- CdMg5SSe5 (P3m1): PET-MAD-S 1.6 (machine-learned potential) C44 15.80 GPa, Voigt-Reuss-Hill Poisson ratio ν_VRH 0.340, polycrystalline P-wave velocity 4.566 km s⁻¹, isotropic aggregate VS 2.246 km s⁻¹, Debye temperature ΘD from the average sound velocity 252.9 K
- trigonal Hg5CdS5Se (P3m1, no. 156): r2SCAN C44 12.20 GPa, Voigt-Reuss-Hill Poisson ratio ν_VRH 0.382, polycrystalline P-wave velocity 3.285 km s⁻¹, isotropic aggregate VS 1.437 km s⁻¹, Debye temperature ΘD from the average sound velocity 161.7 K
- HfMgTi2Bi2 (I4mm): SevenNet-0 (machine-learned potential) C44 8.39 GPa, Voigt-Reuss-Hill Poisson ratio ν_VRH 0.396, polycrystalline P-wave velocity 3.096 km s⁻¹, isotropic aggregate VS 1.286 km s⁻¹, Debye temperature ΘD from the average sound velocity 151.8 K
- rock-salt CeS: HSE06 C44 28.09 GPa, Voigt-Reuss-Hill Poisson ratio ν_VRH 0.270, polycrystalline P-wave velocity 5.111 km s⁻¹, isotropic aggregate VS 2.871 km s⁻¹, Debye temperature ΘD from the average sound velocity 340.4 K
- cubic In2Ir (Fm-3m, no. 225): vdW-DF2 C44 20.81 GPa, Voigt-Reuss-Hill Poisson ratio ν_VRH 0.373, polycrystalline P-wave velocity 3.290 km s⁻¹, isotropic aggregate VS 1.483 km s⁻¹, Debye temperature ΘD from the average sound velocity 172.3 K
- tetragonal Pt3Sc2Ca (P4/mmm, no. 123): MACE-MPA-0 (machine-learned potential) C44 38.09 GPa, Voigt-Reuss-Hill Poisson ratio ν_VRH 0.325, polycrystalline P-wave velocity 3.683 km s⁻¹, isotropic aggregate VS 1.874 km s⁻¹, Debye temperature ΘD from the average sound velocity 233.7 K
- rhombohedral Hg2Mg2S3Te (R3m, no. 160): PBEsol C44 11.36 GPa, Voigt-Reuss-Hill Poisson ratio ν_VRH 0.374, polycrystalline P-wave velocity 3.643 km s⁻¹, isotropic aggregate VS 1.635 km s⁻¹, Debye temperature ΘD from the average sound velocity 184.3 K
- tetragonal Ag3Zr2Hf (I4/mmm, no. 139): PET-OMAD-S (machine-learned potential) C44 63.61 GPa, Voigt-Reuss-Hill Poisson ratio ν_VRH 0.363, polycrystalline P-wave velocity 3.897 km s⁻¹, isotropic aggregate VS 1.807 km s⁻¹, Debye temperature ΘD from the average sound velocity 227.6 K
- hP12-WB2 (P63/mmc): PET-OMAD-S (machine-learned potential) C44 210.8 GPa, Voigt-Reuss-Hill Poisson ratio ν_VRH 0.227, polycrystalline P-wave velocity 6.819 km s⁻¹, isotropic aggregate VS 4.052 km s⁻¹, Debye temperature ΘD from the average sound velocity 640.4 K
- Ta8Re (I4/mmm): SevenNet-l3i5 (machine-learned potential) C44 21.59 GPa, Voigt-Reuss-Hill Poisson ratio ν_VRH 0.440, polycrystalline P-wave velocity 3.874 km s⁻¹, isotropic aggregate VS 1.268 km s⁻¹, Debye temperature ΘD from the average sound velocity 164.1 K
- rhombohedral Sn2MgSrO6 (R3, no. 146): MACE-MPA-0 (machine-learned potential) C44 43.27 GPa, Voigt-Reuss-Hill Poisson ratio ν_VRH 0.292, polycrystalline P-wave velocity 5.827 km s⁻¹, isotropic aggregate VS 3.159 km s⁻¹, Debye temperature ΘD from the average sound velocity 444.5 K
- KTiTe2 (R3m), on the lattice of KZrTe2: r2SCAN (remark: doubtful: the cells may be in different spin or electronic states, so their differences needn't come from the stated change) C44 15.67 GPa